[r²SCAN+U] Fe2CrV3O12 [P-1], (01-1) slab, on: cation: energy of adsorption of H2O at a metal or metalloid ion site = -1.42 eV, energy of adsorption of NH3 at a metal or metalloid ion site = -1.62 eV, H2O adsorption energy minus NH3 adsorption energy on a metal/metalloid cation = 0.20 eV
[r²SCAN+U] ZnPtV2O8 [C2/m], (101) slab, on: cation: energy of adsorption of H2O at a metal or metalloid ion site = -2.15 eV, energy of adsorption of NH3 at a metal or metalloid ion site = -3.01 eV, H2O adsorption energy minus NH3 adsorption energy on a metal/metalloid cation = 0.86 eV
[DFT-r2SCAN] InIr(BO3)2 [R-3], (0001) slab, on: cation (remark: with the H2O split): energy of adsorption of H2O at a metal or metalloid ion site = -1.70 eV
[r²SCAN+U] Ca2Ni3O8 [C2/m], (310) surface: energy of adsorption of H2O at a metal or metalloid ion site = -1.15 eV, energy of adsorption of NH3 at a metal or metalloid ion site = -1.32 eV, H2O adsorption energy minus NH3 adsorption energy on a metal/metalloid cation = 0.17 eV
[r²SCAN+U] Mn35Sb2O40 [P-1], (001) surface, on: cation (remark: with the H2O split): energy of adsorption of H2O at a metal or metalloid ion site = -0.79 eV, CO adsorption energy minus H2O adsorption energy on a metal/metalloid cation = 0.47 eV
[DFT-r2SCAN] Dy2CuGa2O7 [Pnnm], (101) slab, on: cation: energy of adsorption of H2O at a metal or metalloid ion site = -1.19 eV, energy of adsorption of NH3 at a metal or metalloid ion site = -1.08 eV
[r²SCAN+U] AgMnTeO6 [C2], (001) slab, on: cation: energy of adsorption of H2O at a metal or metalloid ion site = -0.91 eV, energy of adsorption of NH3 at a metal or metalloid ion site = -1.22 eV, H2O adsorption energy minus NH3 adsorption energy on a metal/metalloid cation = 0.31 eV
[r²SCAN+U] ZnFe2(SeO4)4 [P-1], (001) slab, on: cation: energy of adsorption of H2O at a metal or metalloid ion site = -1.00 eV, energy of adsorption of NH3 at a metal or metalloid ion site = -1.44 eV, H2O adsorption energy minus NH3 adsorption energy on a metal/metalloid cation = 0.44 eV
[DFT-r2SCAN] LiGaSi2O6 [P21/c], (110) slab, on: cation (remark: with the H2O split): energy of adsorption of H2O at a metal or metalloid ion site = -1.54 eV, H2O adsorption energy minus NH3 adsorption energy on a metal/metalloid cation = -0.22 eV
[r²SCAN+U] Ti4O5 [I4/m], (310) slab, on: cation: energy of adsorption of H2O at a metal or metalloid ion site = -0.79 eV, energy of adsorption of NH3 at a metal or metalloid ion site = -0.92 eV, H2O adsorption energy minus NH3 adsorption energy on a metal/metalloid cation = 0.13 eV
[DFT-r2SCAN] Ga12O17 [C2/m], (100) slab: energy of adsorption of H2O at a metal or metalloid ion site = -0.70 eV, energy of adsorption of NH3 at a metal or metalloid ion site = -0.88 eV, H2O adsorption energy minus NH3 adsorption energy on a metal/metalloid cation = 0.18 eV
[DFT-r2SCAN] Dy5Co(BO3)6 [P-3], (10-14) slab, on: cation: energy of adsorption of H2O at a metal or metalloid ion site = -1.36 eV, energy of adsorption of NH3 at a metal or metalloid ion site = -1.79 eV, H2O adsorption energy minus NH3 adsorption energy on a metal/metalloid cation = 0.43 eV
[r²SCAN+U] VSbO5 [Pnma], (010) surface (remark: with the H2O split): energy of adsorption of H2O at a metal or metalloid ion site = -1.24 eV, H2O adsorption energy minus NH3 adsorption energy on a metal/metalloid cation = 0.36 eV
[DFT-r2SCAN] CrV3O9 [P63/mmc], (10-10) surface, on: cation: energy of adsorption of H2O at a metal or metalloid ion site = -1.61 eV, energy of adsorption of NH3 at a metal or metalloid ion site = -1.89 eV, H2O adsorption energy minus NH3 adsorption energy on a metal/metalloid cation = 0.29 eV
[DFT-r2SCAN] GaO [Pbca], (001) slab, on: cation: energy of adsorption of H2O at a metal or metalloid ion site = -1.48 eV, energy of adsorption of NH3 at a metal or metalloid ion site = -1.72 eV, H2O adsorption energy minus NH3 adsorption energy on a metal/metalloid cation = 0.24 eV
[DFT-r2SCAN] aeschynite-type YCrWO6, (310) slab, on: cation: energy of adsorption of H2O at a metal or metalloid ion site = -1.48 eV, energy of adsorption of NH3 at a metal or metalloid ion site = -1.60 eV, H2O adsorption energy minus NH3 adsorption energy on a metal/metalloid cation = 0.12 eV